DFT results

We ran HSE06 defect energies in mass action on aluminum-doped 4H-SiC with a doping concentration of 10^20.3 cm⁻³, grown at 2200 °C and anion share 1 and found that its log10 of the p-type carrier density in 1/cm³ is 19.38, its log10 of the compensating charge concentration in cm⁻³ is 17.55 and its supersaturation of the dopant is -0.000527 eV. We ran VASP (PBEsol with hybrid band edges) on niobium-doped WSe$_{2}$ with a dopant concentration of 10^20.52 cm⁻³, annealed at 1050 °C after growth at 1075 °C, an anion share of 0.8 and a hydrogen partial pressure of 10^−1 bar and found that its log10 of the p-type carrier density in 1/cm³ is 20.52, its acceptor ionisation energy is 0.139 eV, its log10 of the solid solubility limit in atoms/cm³ is 20.78 and its supersaturation of the dopant is -0.155 eV. When CdTe:Li ([Li] = 10^17 cm⁻³, growth temperature 900 °C, anion share 0) is calculated with VASP (PBEsol with hybrid band edges), the log10 of the p-type carrier density in 1/cm³ is 1.567, the log10 of the compensating charge concentration in cm⁻³ is 16.8, the log10 of the solid solubility limit in atoms/cm³ is 21.27 and the supersaturation of the dopant is -0.887 eV. We ran our DFT code (r²SCAN) on Cu2O, doped with 10^18 cm⁻³ Mg, grown at 700 °C with anion share 1 and found that its log10 of the p-type carrier density in 1/cm³ is 19.39.